Calculated properties

V in Im-3m, #229 / GGA-PBEsol (remark: doubtful) / isotropic Young's modulus in the Voigt–Reuss–Hill (VRH) scheme 117.0 GPa [observed: Young's modulus 131 GPa (bcc, average modulus)]
vacancy-ordered double perovskite PdCs2I6 / GGA-PBEsol (remark: doubtful: the result may have an error that comes from the set-up or the analysis) / isotropic Young's modulus in the Voigt–Reuss–Hill (VRH) scheme 8.55 GPa / VRH Poisson's ratio 0.361